Computed values

SevenNet-l3i5 (machine-learned potential) predicts that CrBaLi2O4 (space group I-42m) has a volume of 13.4 Å³ per atom. PET-OMAD-S+D3(BJ) (machine-learned potential) gives aurous iodide (space group Cmcm) an energy of formation of -0.08 eV per atom. Measurements on AuI (P42/ncm) find a formation enthalpy of 0 eV/atom (298 K). r2SCAN meta-GGA predicts that Cu2Ni4Co (space group C2/m) has a volume of 10.8 Å³ per atom. HSE06 hybrid DFT gives Nb5Ba2O9 (space group P4/mmm) (+3% isotropic strain within the (001) plane) a density of states within about 0.4 eV of the Fermi level of 0.129 states/eV per atom, an energy relative to the unstrained cell of 30.60 meV/atom and a mean in-plane stress, positive in tension of 11.62 GPa. r2SCAN+D3(BJ) gives C3H5N9 (space group P-1) a mean electron mass of 2.35 electron masses. r2SCAN meta-GGA gives Pt2LaCaSi4 (space group Amm2) (at the lattice parameters of CaLaNi2Si4) an elastic Debye temperature of 370.1 K. MS-PBEl predicts that ordered Na0.5K0.5InO (space group Cm) (remark: doubtful: the gap is so narrow that the bands may be inverted) has a mean electron mass of 0.42 electron masses. DFT (PBEsol) gives Zr3Mg5 (space group I4/mmm) (-4.5% isotropic strain within the (001) plane) a density of states within about 0.2 eV of the Fermi level of 0.829 states/eV per atom, an energy relative to the unstrained cell of 24.03 meV/atom and a mean in-plane stress, positive in tension of -4.861 GPa. SCAN predicts that Zr8C4O (space group P-4m2) has a density of states within about 0.4 eV of the Fermi level of 0.489 states/eV per atom. DFT-LDA gives Ga4AlN2P3 (space group R3m) a volume of 16.1 Å³ per atom. HSE06+BSE predicts that hexagonal zinc metatitanate has a binding energy of the lowest direct exciton of 0.420 eV and a refractive index at 589 nm with excitons of 2.421. SevenNet-l3i5 (machine-learned potential) predicts that AuCuSr4As2 (space group P4/mmm) (P4/mmm ordered phase, 33% dissimilar pairs) has a volume of 28.1 Å³ per atom.